Calculated properties

formula & space group & case & theory & remark & calculated minimum vertical band gap [eV] \\
\hline
BAlP2 & R3m & (11-20) surface, 7.0 Å film & HSE & - & 1.784 \\
SnGeSeTe & R3m & (11-20) surface, 10.6 Å film & HSE & - & 1.043 \\
marcasite iron ditelluride & - & - & GGA-PBE & doubtful: the gap is so narrow that the bands may be crossed or inverted & 0.656 \\
orthorhombic GeSc$_{2}$Se$_{2}$Te$_{2}$ & Imm2, orthorhombic & (100) slab, 8.5 Å thick layer & HSE & - & 1.122 \\